[r2SCAN] Sc6Be16Si7 [P-6]: crystal density = 2.75 g/cm3, decomposition energy ΔE_d (compound minus competing phases) = 59 meV per atom, atomisation energy per atom = 4.41 eV per atom, density of states at the Fermi energy = 0.31 per eV per atom
[r2SCAN+U] Cr2F6Hg [Fd-3m]: crystal density = 5.16 g/cm3, decomposition energy ΔE_d (compound minus competing phases) = 53 meV per atom
[r2SCAN+rVV10] Cl4KLi2Tl [I422]: crystal density = 3.61 g/cm3, atomisation energy per atom = 3.36 eV per atom
[r2SCAN+rVV10] CsHSO4·H2O [P1]: crystal density = 2.92 g/cm3, decomposition energy ΔE_d (compound minus competing phases) = 25 meV per atom, atomisation energy per atom = 4.01 eV per atom
[r2SCAN] dilithium cyanamide [I4/mmm]: crystal density = 1.54 g/cm3, decomposition energy ΔE_d (compound minus competing phases) = -366 meV per atom, atomisation energy per atom = 4.83 eV per atom [experiment: density = 1.51 g/cm³ (tetragonal)]
[r2SCAN+U] SrCoGe2O6 [P63]: crystal density = 4.99 g/cm3
[r2SCAN+rVV10] In2MgS2 [P-3m1]: crystal density = 4.74 g/cm3, atomisation energy per atom = 3.51 eV per atom, density of states at the Fermi energy = 0.147 per eV per atom
[r2SCAN] B3Re6Ta [P63mc]: crystal density = 18.11 g/cm3, decomposition energy ΔE_d (compound minus competing phases) = 41 meV per atom, atomisation energy per atom = 7.51 eV per atom, density of states at the Fermi energy = 0.46 per eV per atom
[r2SCAN] CdNi2Pt2 [I4/mmm]: crystal density = 14.58 g/cm3, decomposition energy ΔE_d (compound minus competing phases) = 60 meV per atom, atomisation energy per atom = 4.51 eV per atom, density of states at the Fermi energy = 0.52 per eV per atom
[PBE] B2N3Ta4 [P-6m2]: crystal density = 13.99 g/cm3, decomposition energy ΔE_d (compound minus competing phases) = 119 meV per atom, atomisation energy per atom = 7.69 eV per atom, density of states at the Fermi energy = 0.34 per eV per atom
[PBE] La3Pd3Y4 [P63mc]: crystal density = 6.27 g/cm3, decomposition energy ΔE_d (compound minus competing phases) = 15 meV per atom, atomisation energy per atom = 4.60 eV per atom, density of states at the Fermi energy = 1.69 per eV per atom
[r2SCAN] Be2C2Hf [P-3m1]: crystal density = 7.96 g/cm3, decomposition energy ΔE_d (compound minus competing phases) = 50 meV per atom, density of states at the Fermi energy = 0.051 per eV per atom